{"formula": "Mo2Rh3Zn", "sg": "#123", "xc": "DFT (r2SCAN)", "bulk modulus B0 [GPa]": 250}
{"formula": "Zr4VFe5", "sg": "#123", "xc": "DFT (r2SCAN)", "bulk modulus B0 [GPa]": 115}
{"formula": "Ni2RhB", "sg": "#63", "xc": "DFT (r2SCAN)", "bulk modulus B0 [GPa]": 253}
{"formula": "anti-CdI2-type Ti2O", "xc": "DFT (r2SCAN)", "bulk modulus B0 [GPa]": 198}
{"formula": "BaIrSnGe", "sg": "#129", "xc": "DFT (r2SCAN)", "bulk modulus B0 [GPa]": 60}
{"formula": "FeTa2F12", "sg": "#2", "xc": "r2SCAN+U+rVV10", "bulk modulus B0 [GPa]": 24}
{"formula": "YScNi2Sb2", "sg": "#6", "xc": "DFT (r2SCAN)", "bulk modulus B0 [GPa]": 104}
{"formula": "Pt3GaB", "sg": "#155", "xc": "DFT (r2SCAN)", "bulk modulus B0 [GPa]": 187}